- c-indium sesquioxide, magnesium replacing indium adjacent to tin replacing indium, charge +1, spin 1/2, on the In site with 6 O at a mean 2.18 Å and the In site with 6 O at a mean 2.19 Å, about C1 symmetry, nucleus: In with 6 O at 2.13 to 2.27 Å, 4.64 Å from the atom with the most spin: r2SCAN on HSE06 geometries (remark: the isotropic part lacks core polarization) isotropic ¹¹⁵In hyperfine coupling a -93.9 MHz, axial ¹¹⁵In hyperfine coupling b (A∥ = a + 2b) 4.33 MHz